gallium nitride channel with an amorphous Mg0.7B0.3O0.99N0.11 dielectric | dielectric-dependent PBE0 (remark: a learned potential made the glass) | computed band gap of the dielectric: 6.228 eV
vertical hafnium nitride iodide/tin selenide heterostructure of monolayers | r²SCAN+rVV10 with HSE06 band edges (remark: this method failed a lab check: barrier for holes) | valence band discontinuity ΔEv (positive if higher in SnSe): 0.588 eV
gallium antimonide (110) (F-43m) deposited on indium phosphide (110) (F-43m) | r²SCAN+rVV10 (remark: this method missed its lab check) | conduction band discontinuity ΔEc (positive if higher in GaSb): 0.24 eV
gold(100) (Fm-3m) deposited on calcium hydride iodide (001) (P4/nmm) | r²SCAN+rVV10 with HSE06 band edges (remark: this method failed a lab check: a barrier's change between two metals on one substrate) | electron barrier height: 1.53 eV | hole barrier height: 2.39 eV
Zr3GeO8(001) (I-42m)/GeAsSe(001) (Pnna) interface | r²SCAN+rVV10 | separation work: 0.48 J m⁻² | closest atomic contact across the interface: 3.04 angstrom | interfacial dipole shift: 0.76 eV
thallium chloride (110) (Pm-3m) deposited on krypton difluoride (101) (I4/mmm) | r²SCAN+rVV10 with HSE06 band edges | valence band discontinuity ΔEv (positive if higher in TlCl): 2.93 eV | conduction band discontinuity ΔEc (positive if higher in TlCl): 0.56 eV
S in place of Si at the interface of SiO2 on Si(001), graded model, 1.69×10¹⁴ per cm² | DFT-HSE06 (remark: another sort of site lies lower; energies inside the oxide are probably several eV too high; a lone dopant may differ; an idealized interface; this method failed its lab check) | energy with respect to the main interfacial site when replacing Si in the silicon interior: 1.24 eV | energy for Si-site substitution in the second atomic layer of Si with respect to the main interfacial site: 0.00 eV | relative energy of the impurity substituting for O at the interface, referenced to the main interface site: -1.42 eV | energy for Si-site substitution in the SiO2 interior with respect to the main interfacial site: 8.20 eV
palladium antimonide/amorphous zirconia | DFT-r2SCAN (remark: a learned potential made the glass; this method failed a lab check: effective work function on HfO₂) | effective workfunction Φ_eff: 4.828 eV